crystal; space group; system; theory; remark; Sharvin conductance per unit area through the (001) plane [×10¹⁵ S/m²]; Sharvin conductance per unit area through the (110) plane [×10¹⁵ S/m²]; Sharvin conductance per unit area through the (111) plane [×10¹⁵ S/m²]
NaLuPd6O8; Pm-3; relaxed using the r2SCAN functional; r2SCAN; it has a gap, or nearly one, in some functional, so may be no metal; 0.0803; 0.0855; 0.0861